monoclinic hafnium(IV) oxide (space group P2_1/c), Lu_Hf-V_O complex, on the O site with 3 Hf neighbours at a mean 2.08 Å, net spin 1 μB at charge 0 and 0 μB at charge -1 / HISS (remark: the host also self-traps holes; such values missed their lab check) / vertical emission energy if radiative (hole capture at charge -1) 4.14 eV / vertical photoionization energy (hole release from charge 0) 6.18 eV
diamond cubic elemental silicon (space group Fd-3m), Au_Si-Ga_Si complex, net spin 1 μB at charge +1 and 2 μB at charge 0 / HSE06 (remark: the spin is unsure; such energies were too low in their lab check) / vertical emission energy if radiative (electron capture at charge +1) 0.86 eV / vertical photoionization energy (electron release from charge 0) 1.02 eV / vertical emission energy if radiative (hole capture at charge 0) 0.12 eV / vertical photoionization energy (hole release from charge +1) 0.28 eV
zinc telluride (ZnTe) (space group F-43m), V_Zn, net spin 0 μB at charge 0 and 1 μB at charge -1 / DD-r²SCAN (remark: the spin is unsure; such values missed their lab check) / vertical emission energy if radiative (electron capture at charge 0) 0.66 eV / vertical photoionization energy (hole release from charge 0) 1.83 eV
wurtzite aluminium nitride (space group P6_3mc), Pt_Al, net spin 2 μB at charge -1 and 1 μB at charge -2 / r2SCAN (remark: such energies were too low in their lab check) / vertical emission energy if radiative (electron capture at charge -1) 1.06 eV / vertical photoionization energy (electron release from charge -2) 2.69 eV / vertical emission energy if radiative (hole capture at charge -2) 2.21 eV / vertical photoionization energy (hole release from charge -1) 3.84 eV
4H-carborundum (space group P6_3mc), Ge_Si-V_C complex, on the hexagonal site of Si and the quasi-cubic site of C, net spin 0 μB at charge +2 and 1 μB at charge +1 / HISS (remark: such values missed their lab check) / vertical emission energy if radiative (electron capture at charge +2) 1.14 eV / vertical photoionization energy (electron release from charge +1) 2.35 eV / vertical emission energy if radiative (hole capture at charge +1) 1.34 eV / vertical photoionization energy (hole release from charge +2) 2.54 eV
beta-gallium sesquioxide (space group C2/m), Pd_Ga, on the Ga site with 6 O neighbours at a mean 2.00 Å, net spin 1 μB at charge 0 and 2 μB at charge -1 / r2SCAN (remark: the host also self-traps holes; such energies were too low in their lab check) / vertical emission energy if radiative (hole capture at charge -1) 1.37 eV
α-gallium mononitride, Be_Ga-Mg_Ga complex, net spin 1 μB at charge -1 and 0 μB at charge -2 / DD-r²SCAN (remark: the pair isn't bound at some charges; such values missed their lab check) / vertical emission energy if radiative (electron capture at charge -1) 1.74 eV / vertical photoionization energy (hole release from charge -1) 1.95 eV
wurtzite ZnO (space group P63mc), Mo on Zn's site, net spin 1 μB at charge +3 and 2 μB at charge +2 / DD-r²SCAN (remark: such values missed their lab check) / vertical emission energy if radiative (electron capture at charge +3) 0.88 eV / vertical photoionization energy (electron release from charge +2) 3.03 eV / vertical emission energy if radiative (hole capture at charge +2) 0.32 eV / vertical photoionization energy (hole release from charge +3) 2.47 eV